- amorphous SiO2 with 4.1 OH per nm², reaction O-H* + HfCp(NMe2)3 → O-Hf(C5H5)(NMe2)2* + HNMe2 (HfCp(NMe2)3 = (cyclopentadienyl)tris(dimethylamido)hafnium) at a full inhibitor layer of benzotriazole (bound by benzotriazole + OH* → C6H4N3* + H2O; 2.1 per nm²), less one molecule per cell,, 1.45 nm² cell: HSE06-D3(BJ)//r2SCAN+rVV10 (remark: not checked against measurements; from a constrained structure, not a true saddle; one patch of a glass that a learned potential made; the reference layer relaxed to a lower form; the slab has a lower form) saddle-point energy relative to the isolated reactants -1.02 eV, shift of the transition-state energy by the inhibitor, inhibited less uninhibited surface, each at its best site 0.65 eV
- non-crystalline Si3N4 with 4.3 surface NH2 and 4.3 surface NH per square nanometer, reaction N-H* + MoO2Cl2 → N-MoO2Cl* + HCl at a full inhibitor layer of hexafluoroacetylacetone (enol) (bound by Hhfac + NH2* → C5HO2F6* + NH3; 1.7 per nm²), cell footprint 1.16 nm²: rev-vdW-DF2//r2SCAN+rVV10 (remark: not checked against measurements; its edge-sharing tetrahedra may be unusually reactive; one patch of a glass that a learned potential made; the slab has a lower form) saddle-point energy relative to the isolated reactants 0.75 eV, Ea from the adsorbed state 1.09 eV, reaction energy from the separated reactants to the adsorbed products 0.43 eV, overall energy change of reaction from isolated reactants to isolated products 0.58 eV
- Ru (0001), bare, reaction [C5H6O2]H* + HfCpCl3 → [C5H6O2]Hf(C5H5)Cl2* + HCl (HfCpCl3 = trichloro(cyclopentadienyl)hafnium) at a full inhibitor layer of acetylacetone (enol) (bound by Hacac → C5H7O2* + ½ H2; 2.5 per nm²), cell footprint 1.57 nm²: rev-vdW-DF2//r2SCAN+rVV10 (remark: not checked against measurements; from a constrained structure, not a true saddle; the products lie above the transition state) saddle-point energy relative to the isolated reactants 0.00 eV
- amorphous HfO2 with 6.7×10¹⁴ OH/cm², reaction Hf(NMe2)4 → HfC8H24N4(H)* (in which the surface's O-H bond parts, with what it took from the surface in brackets; Hf(NMe2)4 = tetrakis(dimethylamido)hafnium) at a full inhibitor layer of methoxytrimethylsilane (bound by SiMe3(OMe) + H* → SiC3H9* + CH4O; 2.5 per nm²), less one molecule per cell,, cell footprint 1.19 nm²: r2SCAN+rVV10 (remark: not checked against measurements; from a constrained structure, not a true saddle; one patch of a glass that a learned potential made) saddle-point energy relative to the isolated reactants -0.76 eV, Ea from the adsorbed state 0.25 eV, shift of the transition-state energy by the inhibitor, inhibited less uninhibited surface, each at its best site 1.69 eV